When a carbon-for-oxygen substitution neighboring an oxygen monovacancy in ferroelectric orthorhombic hafnium oxide (charge -1, spin 1/2, on the O site with 3 Hf at a mean 2.10 Å and the O site with 4 Hf at a mean 2.18 Å, about C1 symmetry, nucleus: Hf with 6 O at 2.09 to 2.29 Å and 1 C at 2.13 Å, 6.33 Å from the atom with the most spin) is calculated with HSE06 (remark: hardly checked against measurements for such a metal; this charge is never the stable one; the electron may be partly the host's own; the orbital term is left out, and may be large; the isotropic part lacks core polarization), the ¹⁷⁷Hf principal hyperfine coupling constant (smallest in magnitude) is 42.9 MHz, the ¹⁷⁷Hf principal hyperfine coupling constant (middle by magnitude) is 43.9 MHz and the largest-magnitude principal value of the ¹⁷⁷Hf hyperfine tensor is 48.0 MHz.